Simulation summary

Calculations on an O atom (bonded to 1 In, 2 Ga and 1 Zn at 1.84 to 2.44 Å) in non-crystalline In–Ga–Zn oxide with [In]:[Ga]:[Zn] = 2:1:1 (defect-free, melt-quenched sample 2) with r2SCAN with semicore states (remark: such values missed their lab check; a learned potential made the glass) yield a ¹⁷O quadrupole coupling constant (C_Q) of -3.44 MHz.

Calculations on the band of the torsion of OH bonded to Si (the lower in wavenumber of 2 such; one mode per cell) at the reacting site after the step O-H* + HfCl4 → O-HfCl3* + HCl on a-SiO₂ surface at a coverage of 4.1 OH/nm² (1.5 nm² supercell) with rev-vdW-DF2 (remark: not checked against measurements; one small patch, and a learned potential made the glass; the product may have lower forms; less sure, as it couples to atoms that were held) yield an integrated IR absorption intensity per cell, polarised along the surface normal of 1.3 km/mol.

Calculations on the short-circuited ZrB₂/wz-Al₀.₆₇Sc₀.₃₃N/ZrB₂ heterostructure (Zr-terminated electrodes, all layers (0001)-oriented) (ZrB₂ of AlB₂ structure type constrained to the film's in-plane cell, ordered alloy 8 cationic layers thick with minority cations along zigzag chains, one domain, sharp interfaces) with HSE06 band edges on the r2SCAN+rVV10 line-up (remark: this method missed its lab check; carriers spilled into the film in r2SCAN+rVV10, so barriers and fields reflect a pinned band edge, not the interface) yield an n-type SBH (polarization away from the interface) of -0.04 eV, an electron injection barrier at the electrode to which the polarization points of 1.50 eV, a φ_Bp at the interface where P points from the electrode into the film of 4.39 eV and a hole SBH at the interface on the head side of the polarization vector of 2.84 eV.

With r2SCAN-D4//ωB97X-D3(BJ), we obtain for gas-phase negative ion formation via e⁻ + CCl₃I → CCl₂I⁻ + Cl (remark: not checked against measurements) a thermochemical threshold at 0 K of 0.56 eV.

With PBEsol on rescaled r2SCAN geometries (VASP), we obtain for an interstitial sodium atom at a (0001) fault with stacking sequence (4,1) in SiC (space group P6₃mc) (polytype 4H, Zhdanov indices listed towards the silicon face, defect charge +1, with respect to its most favourable bulk site on whichever side of the polar fault is lower in energy) (remark: not checked against measurements; uncertain by about 0.005 eV from the potential step across the fault) a site energy E_site for a position adjacent to 4 C and offset 0.9 Å from the middle of the fault toward the anion-polar face of 1.387 eV and a relative defect energy ΔE at a site with 3 carbon and 3 silicon neighbours, 3.7 Å from the fault mid-plane on the cation-face side of 0.114 eV.

Calculations on the WCl₄(C₂H₄) + O⁺ + 2e⁻ channel in the electron ionization of gas-phase WOCl₄(C₂H₄) with r2SCAN-D4//ωB97X-D3(BJ) (remark: not checked against measurements; a ground state's spin is unsure) yield a thermochemical threshold at 0 K of 19.59 eV.

With ωB97X-D3(BJ), we obtain for gaseous GeN⁺ (triplet, cation of: germanium mononitride) a ZPE correction of 0.042 eV and an ω_e of 673 1/cm.

With detailed balance with unit sticking on RPBE//rev-vdW-DF2, we obtain for H₂O on Mo(111) (remark: the same calculation in rev-vdW-DF2 missed its lab check on binding energies) a base-10 logarithm of the desorption rate constant in s⁻¹ at 200 °C of 11.2, a base-10 logarithm of the desorption rate constant in s⁻¹ at 300 °C of 11.8 and a base-10 logarithm of the desorption rate constant in s⁻¹ at 400 °C of 12.2.